r2SCAN on HSE06 geometries gives a native oxygen interstitial complexed with titanium on the hafnium site in monoclinic HfO<sub>2</sub> (P2<sub>1</sub>/c) (charge +1, spin 1/2, about C1 symmetry, nucleus: O with 1 O at 1.36 Å and 3 Hf at 2.17 to 2.75 Å, part of the defect and with the most spin) (remark: in a test radical the isotropic part was over 25% off the all-electron value) a ¹⁷O A<sub>iso</sub> of -68.7 MHz and an anisotropic part b of the ¹⁷O hyperfine interaction (A∥ = a<sub>iso</sub> + 2b) of -93.0 MHz.